Calculations on Mn4Sb2AsP (P-3m1) with PBEsol (remark: without LO-TO splitting) yield a highest Γ-point phonon frequency of 356 cm⁻¹.
Calculations on CH7F5N6O2S (P-1) (at 3 gigapascals) with CHGNet 0.3.0+D3(BJ) (machine-learned potential) (remark: doubtful: it relaxed to a cell whose proportions differ from the given one's by over 8%; without LO-TO splitting) yield a highest Γ-point phonon frequency of 3546 cm⁻¹.
Calculations on PdInSn4 (P4/mmm) with PET-OMAD-S (machine-learned potential) (remark: without LO-TO splitting) yield a highest Γ-point phonon frequency of 144 cm⁻¹.
Calculations on Cr6FeNi5 (Immm) with MEAM (force field) (remark: without LO-TO splitting) yield a highest Γ-point phonon frequency of 321 cm⁻¹.
With Stillinger-Weber (force field), we obtain for HgZnSSe (R3m) (ε_biax = -3% in the (0001) plane) (remark: without LO-TO splitting) a highest Γ-point phonon frequency of 441 cm⁻¹.
Calculations on Ge3SeTe2 (P3m1) with vdW-DF-C09 (remark: without LO-TO splitting) yield a highest Γ-point phonon frequency of 198 cm⁻¹.
Calculations on Ta8Si (I4/mmm) with PBEsol (remark: without LO-TO splitting) yield a highest Γ-point phonon frequency of 305 cm⁻¹.
With PET-OMat-S (machine-learned potential), we obtain for Ti2V2SiGe (I4mm) (remark: without LO-TO splitting) a highest Γ-point phonon frequency of 374 cm⁻¹.
With SevenNet-l3i5+D3(BJ) (machine-learned potential), we obtain for KLaNb2O6 (C2/m) (remark: without LO-TO splitting) a highest Γ-point phonon frequency of 796 cm⁻¹.
With MACE-MPA-0 (machine-learned potential), we obtain for CsScS2 (P63/mmc) (remark: without LO-TO splitting) a highest Γ-point phonon frequency of 360 cm⁻¹.
Calculations on C18H18Br2N2O2 (P-1) (at 1 gigapascals) with HSE06+D3(BJ) (remark: without LO-TO splitting) yield a highest Γ-point phonon frequency of 3458 cm⁻¹.
Calculations on PrScOS2 (P4/nmm) with MACE-MPA-0 (machine-learned potential) (remark: without LO-TO splitting) yield a highest Γ-point phonon frequency of 548 cm⁻¹.
With PBEsol, we obtain for GaVO4 (Cmmm) (remark: without LO-TO splitting) a highest Γ-point phonon frequency of 794 cm⁻¹.
With PBEsol, we obtain for CaLiBi (P6_3/mmc) (remark: without LO-TO splitting) a highest Γ-point phonon frequency of 379 cm⁻¹.
With PBEsol, we obtain for Ti2Mn2Ir2GaAl (P-4m2) (remark: without LO-TO splitting) a highest Γ-point phonon frequency of 347 cm⁻¹.
Calculations on PdCu2Ag (P4/mmm) with HSE12s (remark: without LO-TO splitting) yield a highest Γ-point phonon frequency of 207 cm⁻¹.
Calculations on RTP (RbTiPO5) (at 2.5 gigapascals) with PBEsol (remark: without LO-TO splitting) yield a highest Γ-point phonon frequency of 1105 cm⁻¹.
Calculations on Pb6CdSe7 (I4/mmm) with PET-OMat-S (machine-learned potential) (remark: without LO-TO splitting) yield a highest Γ-point phonon frequency of 165 cm⁻¹.
With PET-OMat-S (machine-learned potential), we obtain for HfZr7B4N4 (Cm) (remark: without LO-TO splitting) a highest Γ-point phonon frequency of 737 cm⁻¹.
With PBEsol, we obtain for Ag2UF8 (I4/mmm) (remark: without LO-TO splitting) a highest Γ-point phonon frequency of 520 cm⁻¹.
Calculations on UPt (Cmcm) (+3.6% (001) biaxial strain, out-of-plane dimension fixed) with PBEsol (remark: doubtful: a label or description may not fit the structure that was computed; without LO-TO splitting) yield a highest Γ-point phonon frequency of 124 cm⁻¹.
With r2SCAN, we obtain for Ti5Nb4Ir (P4/mmm) (remark: without LO-TO splitting) a highest Γ-point phonon frequency of 299 cm⁻¹.
Calculations on Ru3Ga2B2 (Cmmm) with PBEsol (remark: without LO-TO splitting) yield a highest Γ-point phonon frequency of 812 cm⁻¹.
Calculations on Sc4RhCo3 (P4/mmm) with SevenNet-l3i5 (machine-learned potential) (remark: without LO-TO splitting) yield a highest Γ-point phonon frequency of 294 cm⁻¹.
With SevenNet-l3i5 (machine-learned potential), we obtain for MgSnGeO5 (C2/c) (remark: without LO-TO splitting) a highest Γ-point phonon frequency of 784 cm⁻¹.
Calculations on Ni5InP (P4/mmm) with PBEsol (remark: without LO-TO splitting) yield a highest Γ-point phonon frequency of 395 cm⁻¹.
Calculations on KLiTlBi (R3m) with PBEsol (remark: without LO-TO splitting) yield a highest Γ-point phonon frequency of 331 cm⁻¹.
Calculations on ordered Hg0.2Cd0.8Te (R3m) with PET-MAD-S 1.6 (machine-learned potential) (remark: without LO-TO splitting) yield a highest Γ-point phonon frequency of 158 cm⁻¹.
Calculations on IrCo6Ni5 (Cmmm) with PET-OMat-S (machine-learned potential) (remark: without LO-TO splitting) yield a highest Γ-point phonon frequency of 264 cm⁻¹.
With PET-OMAD-S (machine-learned potential), we obtain for InGa3Al2N6 (C222) (remark: without LO-TO splitting) a highest Γ-point phonon frequency of 702 cm⁻¹.
With SevenNet-l3i5 (machine-learned potential), we obtain for Na2TlPO4 (I-42m) (remark: without LO-TO splitting) a highest Γ-point phonon frequency of 928 cm⁻¹.
With PBEsol, we obtain for K2Au2HfTe4 (C222) (remark: without LO-TO splitting) a highest Γ-point phonon frequency of 196 cm⁻¹.